Calculated properties

compound	symmetry	case	theory	remark	surface energy γ [J/m²]	observed
rhombohedral CoCuSn4(11-20) surface	R-3m	6.6 Å film	DFT-HSE06	doubtful: it includes the strain energy of another functional's geometry	0.77	-
In5As2Sb3	Imm2	(010) surface, 11.2 Å film	DFT-HSE06	doubtful: it includes the strain energy of another functional's geometry	0.41	-
monoclinic ordered PbS0.75Se0.25(010) surface	P21/m	10.5 Å film	N12	doubtful: it includes the strain energy of another functional's geometry	0.30	-
tetragonal Sc4ZrCu5(101) surface	P4/mmm	12.6 Å film	DFT-r2SCAN	-	1.76	-
tetragonal LuCu2Si2(100) surface	I4/mmm	5.8 Å film	SevenNet-l3i5 (machine-learned potential)	-	1.52	-
orthorhombic YAu(100) surface	Cmcm	9.2 Å film	PET-OMat-S (machine-learned potential)	-	1.00	-
tetragonal MgSc3Au2(101) surface	P4/mmm	13.0 Å film	MS-B86bl	doubtful: it includes the strain energy of another functional's geometry	1.35	-
hexagonal Sc2Fe3Cu(10-10) surface	P63/mmc	12.5 Å film	DFT-HSE06	doubtful: it includes the strain energy of another functional's geometry	1.53	-
Sc2NO	C2/c	(010) surface, 12.5 Å film	SevenNet-l3i5 (machine-learned potential)	-	1.55	-
orthorhombic BeHgZn3Te5(100) surface	Imm2	6.4 Å film	DFT-PBEsol	-	0.34	-
tetragonal Zn2GaPN4(100) surface	I-4	8.9 Å film	DFT (LDA)	doubtful: it includes the strain energy of another functional's geometry	3.05	-
In2NAs	Pmc21	(110) surface, 6.7 Å film	DFT-PBEsol	-	0.54	-
cubic CoPTe(001) surface	P213	8.6 Å film	DFT-r2SCAN	-	0.86	-
TaCu2Zn3	P4/mmm	(110) surface, 4.0 Å film	PET-MAD-S 1.6 (machine-learned potential)	-	1.68	-
hexagonal ordered Ba0.75Ca0.25(11-20) surface	P-6m2	8.4 Å film	DFT-r2SCAN	doubtful: a label or description may not fit the structure that was computed	0.33	-
monoclinic HgC4N2H4Br2(100) surface	C2/m	11.9 Å film	MS2	doubtful: it includes the strain energy of another functional's geometry	0.05	-
HfRhCuAl	F-43m	(110) surface, 8.8 Å film	optPBE-vdW	doubtful: it includes the strain energy of another functional's geometry	1.69	-
hexagonal Hf2CSe(11-20) surface	P63/mmc	8.5 Å film	DFT-PBEsol	-	2.38	-
AgCu4	P4/nmm	(001) surface, 17.1 Å film	PET-OMAD-S (machine-learned potential)	-	1.07	-
tetragonal BeZnTe2(110) surface	I-42d	10.3 Å film	r²SCAN+SOC	-	0.37	-
cubic vanadium metal (V)	Fd-3m	(001) surface, 8.0 Å film	DFT-PBEsol	-	2.96	V (bcc, Im-3m): mean surface energy = 2.5 J/m²
orthorhombic YbCeSe3(110) surface	Cmcm	7.6 Å film	PET-OMat-S (machine-learned potential)	-	0.66	-
tetragonal silver zinc phosphate (AgZnPO4)	I-4	(100) surface, 5.1 Å film	PBEsol+U	doubtful: it includes the strain energy of another functional's geometry	0.56	-
monoclinic PdAgF4(100) surface	C2/m	14.3 Å film	DFT-PBEsol	-	0.15	-